First-principles data

With HSE06@PBE, we obtain for Zn4InAlO7 [P63/mmc] (-1.6% uniaxial strain along [1-100]) a theoretical bandgap of 3.06 eV.
With HSE06, we obtain for TiRhPtZn [I-4m2, tetragonal] a theoretical bandgap of 0.00 eV.
With LDA, we obtain for corundum-type V2O3 a theoretical bandgap of 0.00 eV. Experiment gives V2O3 (phase not stated) a band gap of 0.6 eV (approximate, insulating phase below about 150 K).
Calculations on GaSCl [R3m, rhombohedral] with RS-DDH yield a theoretical bandgap of 4.51 eV.